With r²SCAN+rVV10, we obtain for RuRhCo2Ni (Cm) (remark: doubtful: it includes the strain energy of another functional's geometry) a mixing energy relative to RuRhCo₃ and RuRhNi₃ in the Cm structure of 1.299 meV per atom.